Computed values

formula & symmetry & case & method & ionization potential (IP) [eV] \\
\hline
GeI2 & - & sheet & PBE & 6.0 \\
CdHgZnTe3(100) surface & Imm2 & 6.7 Å thick layer & HSE06@PBE & 5.5 \\